According to RPBE ΔSCF on r2SCAN+rVV10 geometries, a surface Ru atom (bonded to 6 Al and 4 Ru, and to 2 C of the adsorbate; 0.1 Å above the adsorbate-free surface's top heavy atom; one of 2 alike) beside intact adsorbed Pt(MeCp)Me3 on bare RuAl (110) substrate (θ = 1.00 nm⁻²) (remark: its lab check passed, but had no case like this; partly dissociated, with a bond stretched by over 18%; its calibration, in a metal, may not carry over; at best metastable, as a reacted form is lower) has a core-level Ru 3d5/2 binding energy (from the Fermi level, calibrated to one measured line) of 278.90 eV.